Crystal & Symmetry & System & Theory & Remark & Result \\
\hline
SnPtS4 & - & sheet, +2% uniaxial strain along a shortest lattice vector & BLYP & doubtful & harmonic average of the effective mass of holes over crystal directions 0.571 m₀ \\
SnSiO4 & C2 & +1% uniaxial strain along [001] & PBEsol & doubtful & harmonic average of the effective mass of holes over crystal directions 6.390 m₀ \\
rhombohedral LuAl3O6 & R3 & biaxially strained by +2.25% in the (11-20) plane & PBE & doubtful & harmonic average of the effective mass of holes over crystal directions 2.460 m₀ \\
monoclinic TaNbO5 & Pm & - & PBEsol & doubtful & harmonic average of the effective mass of holes over crystal directions 2.163 m₀ \\
rhombohedral Sc6GaN7 & R-3m & - & PBE & doubtful: the gap is so narrow that the bands may be inverted & harmonic average of the effective mass of holes over crystal directions 0.576 m₀ \\
trigonal HfSi5C6 & P3m1 & - & r2SCAN & - & harmonic average of the effective mass of holes over crystal directions 0.776 m₀ \\
α-AlAsO4 & - & keeping the AlPO4 lattice & PBE & doubtful & harmonic average of the effective mass of holes over crystal directions 4.051 m₀ \\
rhombohedral YInAlGaO6 & R3 & biaxially strained by +0.5% in the (0001) plane & r2SCAN & - & harmonic average of the effective mass of holes over crystal directions 2.100 m₀; strain energy 0.734 meV atom⁻¹; average in-plane stress (tensile positive) 2.208 GPa \\
monoclinic ordered Hf0.25Ti0.75O2 & C2/m & [001] axis strained by +1.5%, remaining dimensions unchanged & optB86b-vdW & - & harmonic average of the effective mass of holes over crystal directions 3.567 m₀ \\
orthorhombic ordered PbZr0.5Ti0.5O3 & Amm2 & [100] axis strained by +2%, remaining dimensions unchanged & vdW-DF-C09 & - & harmonic average of the effective mass of holes over crystal directions 0.558 m₀ \\
rhombohedral Mn3SO6 & R3 & - & PBE & doubtful & harmonic average of the effective mass of holes over crystal directions 4.031 m₀ \\
rhombohedral TiRuO3 & R3c & - & PBE & - & harmonic average of the effective mass of holes over crystal directions 0.529 m₀ \\
monoclinic ordered Ge1.5Si1.5N4 & Pm & +2.25% biaxial strain in (001), no Poisson relaxation & revPBE & - & harmonic average of the effective mass of holes over crystal directions 1.191 m₀ \\
rhombohedral ordered GeTe0.5Se0.5 & R3m & biaxially strained by -1% in the (0001) plane & PBEsol & - & harmonic average of the effective mass of holes over crystal directions 1.264 m₀; strain energy 1.764 meV atom⁻¹; average in-plane stress (tensile positive) -1.108 GPa \\
monoclinic HfGe2Si3N8 & C2 & - & PBEsol & doubtful & harmonic average of the effective mass of holes over crystal directions 1.550 m₀ \\
hexagonal Li3N & P6/mmm & +1% biaxial strain in (0001), no Poisson relaxation & PBEsol & - & harmonic average of the effective mass of holes over crystal directions 1.348 m₀; strain energy 0.694 meV atom⁻¹; average in-plane stress (tensile positive) 1.530 GPa \\